- Al$_{4}$P$_{3}$As (Cm): PET-MAD-S 1.6 (machine-learned potential) (remark: without LO-TO splitting) ω$_{max}$(Γ) 430 cm⁻¹
- TiWAl6 (C2/m): EAM (force field) (remark: doubtful: it relaxed to a cell whose proportions differ from the given one's by over 8%; without LO-TO splitting) ω$_{max}$(Γ) 288 cm⁻¹
- MnCoB4 (Pmm2): MACE-MPA-0 (machine-learned potential) (remark: doubtful: it relaxed to a cell whose proportions differ from the given one's by over 8%; without LO-TO splitting) ω$_{max}$(Γ) 797 cm⁻¹
- Cu$_{3}$AgO$_{2}$ (R$\bar{3}$m): MACE-MPA-0 (machine-learned potential) (remark: without LO-TO splitting) ω$_{max}$(Γ) 587 cm⁻¹